When BeZnSn2As4 [I-4] is calculated with HSE06, the calculated minimum direct band gap is 1.151 eV.
We ran PBEsol on InYZn [#189] and found that its electronic DOS in a window of about ±0.2 eV centered on the Fermi energy is 0.439 states/eV per atom.
When AgAuS$_{4}$SiZn [#82] (under biaxial strain of +2% in the (001) plane) is calculated with PBEsol, the effective mass of electrons is 0.14 m_0.
When Cl$_{6}$NaRb$_{2}$Sm [#225] is calculated with r2SCAN, the V/N is 30.8 A^3/atom.
When Pt$_{7}$V [#225] (under 8 GPa) is calculated with optPBE-vdW, the calculated band gap is 0.00 eV.
When NiPd5 [C2/m] is calculated with MACE-MPA-0 (machine-learned potential), the compression modulus is 153 GPa.
We ran PBEsol on MnPd$_{11}$ [#71] (alternating spin-up and spin-down (110) planes) and found that its calculated density is 11.73 g/cc and its average nearest-neighbor distance is 2.706 Å.
We ran PBEsol on Zr2V4TaMoGe4 [I4mm] and found that its V/N is 15.4 A^3/atom.